DFT results

r2SCAN+D3(BJ) gives 1T-silicon ditelluride (-2% uniaxial strain along [11-20]) a minimum optical phonon frequency ω_min at the Γ point (imaginary modes negative) of 82.82 cm-1.

HSE06 gives YCo4Ga intermetallic (space group F-43m, no. 216) (-3% uniaxial strain along [001]) a minimum optical phonon frequency ω_min at the Γ point (imaginary modes negative) of 94.47 cm-1.